Computed values

Crystal; System; Method; Remark; Result
LaInO₃ with the perovskite structure; Pnma, relaxed to zero stress, pseudocubic a ≤ b ≤ c, monodomain, T = 0 K, strain held fixed; DFT (PBEsol); -; "static permittivity along a 31.0; static permittivity along b 24.0; static permittivity along c 24.0"
monoclinic HfO₂; V_{Hf}, charge -3, spin 1/2, about C1 symmetry, nucleus: Hf with 7 O at 1.95 to 2.28 Å, 4.65 Å from the atom with the most spin; HSE06 hybrid DFT; "this charge is never the stable one; the isotropic part lacks core polarization"; "isotropic ¹⁷⁷Hf hyperfine coupling a 1.56 MHz; axial ¹⁷⁷Hf hyperfine coupling b (A∥ = a + 2b) 0.26 MHz"
gas-phase NH₃⁺ formation via e⁻ + GaCl₂(NH₃) → GaCl₂ + NH₃⁺ + 2e⁻; -; ωB97M-V//ωB97X-D3(BJ); not checked against measurements; thermochemical threshold energy at 0 K 11.03 eV
H-covered AlN(000-1) surface; "reaction Al(CH3)3(g) + H* → Al(CH3)2* + CH4(g) (exchange with a surface group; the molecule's C atom bonds to the surface group's H atom, and the rest of the molecule stays on the surface) at a surface N atom, fractional H surface coverage 0.75, slab supercell with 1.00 nm² surface area per side"; RPBE//r²SCAN+rVV10; not checked against measurements; "activation barrier (from the adsorbed state) 1.25 eV; transition-state energy (relative to the separated reactants) 0.31 eV; reverse barrier (from the adsorbed products) 1.24 eV"
near-interface V_O, SiO₂ on Si-strained Si₀.₇₅Ge₀.₂₅(001); 5.6 Å from interface 2 in a-SiO₂, coordinated by 2 Si; TASK; "one site in one model; shallow levels aren't counted"; stable charge across the gap of Si0.75Ge0.25 0.00 e
Si; Tiᵢ, charge +2, spin 1, about C3v symmetry, nucleus: Ti with 10 Si at 2.48 to 2.81 Å, part of the defect and with the most spin; HSE06 hybrid DFT; "transition-metal guests' couplings missed their lab check; much of the isotropic part may be the PAW potential's error; the orbital term is left out, and may be large"; "principal ⁴⁷Ti hyperfine value (smallest in size) 14.8 MHz; principal ⁴⁷Ti hyperfine value (middle in size) 14.8 MHz; principal ⁴⁷Ti hyperfine value (largest in size) 22.9 MHz; core-polarization part of the isotropic ⁴⁷Ti hyperfine coupling 33.4 MHz"
clean Ru(0001) surface; "reaction Ru(EtCp)2 → C14H17Ru* + H* (by C-H scission; Ru(EtCp)2 = bis(ethylcyclopentadienyl)ruthenium) at a full inhibitor layer of trimethoxy(propyl)silane (bound by Si(nPr)(OMe)3 → SiC6H15O3* + ½ H2; 1.9 per nm²), 1.57 nm² periodic slab, gas held at 10 Pa"; transition-state theory on optB88-vdW//r²SCAN+rVV10; "not checked against measurements; an unconfirmed saddle; assumes that the H is carried off; with estimated vibrations"; "log10 of the net rate per site in s⁻¹, ignoring competing reactions (150 °C) -13.1; log10 of the net rate per site in s⁻¹, ignoring competing reactions (250 °C) -11.0; log10 of the net rate per site in s⁻¹, ignoring competing reactions (350 °C) -9.4"
4H-SiC; Oᵢ, 4H polytype, 0 charge state, C site with 4 Si neighbors at 1.88–1.90 Å; r2SCAN meta-GGA; -; Bader charge of Si (one atom 5.0 Å from the defect's centre) 2.74 e
reaction Al(Me-amd)Cl2* → Al(Me-amd)Cl* + Cl* on Al-terminated θ-CuAl2(001); Me-amd: N,N'-dimethylacetamidinate; r²SCAN+rVV10//rev-vdW-DF2; the same calculation in rev-vdW-DF2 missed its lab check; "activation barrier from the adsorbed reactant 0.32 eV; energy of the transition state relative to the gas-phase reactant -1.68 eV"
gas-phase reaction CH3NHCN → CH2NCN + H2; -; PBE0-D3(BJ); the same calculation in ωB97M-V missed its lab check on main-group barriers; "activation enthalpy at 298 K (one step) 382.5 kJ/mol; activation entropy at 298 K and 1 bar (one step) -7 J/(mol K)"
the gas-phase ligand exchange SiF4 + AlH3 → SiHF3 + AlH2F; -; CCSD(T)//ωB97X-D3(BJ); not checked against measurements; activation enthalpy at 298 K (from separated reactants, singlet path) -1.3 kJ/mol
monoclinic ZrO₂; N_{O}-Si_{Zr} associate, charge +3, at a 3-fold site of O, C1 symmetry, atom: the defect's N, with 2 O, 1 Si and 1 Zr as neighbours; r2SCAN meta-GGA; -; "on-site force constant (stiffest axis, with all other atoms held) 36.2 eV/Å²; on-site force constant (middle axis, with all other atoms held) 20.3 eV/Å²; on-site force constant (softest axis, with all other atoms held) 17.4 eV/Å²"